With HISS, we obtain for the Si-vacancy pair (Si(Hf)–V(O)) in baddeleyite-type HfO₂ (at the O site with 3 Hf neighbors (average distance 2.08 Å), spin moment 0 μB in the +2 charge state and 1 μB in the +1 charge state) (remark: one charge is never the lowest (negative U); the host also self-traps holes; such barriers missed their lab check, and real ones can be far lower) an activation barrier for capture of a hole at charge +1, Marcus model of 2.02 eV.

With HSE06, we obtain for Ag on Al's site in α-Al2O3 in R-3c (net spin 1 μB at charge +1 and 2 μB at charge 0) (remark: such barriers missed their lab check, and real ones can be far lower) an activation barrier for capture of a hole at charge 0, Marcus model of 0.02 eV.